First-principles data

SevenNet-l3i5 (machine-learned potential) predicts that SnGe4Si (Imm2) (-1% biaxial strain in the (001) plane) has an average volume per atom of 24.6 Å3/atom.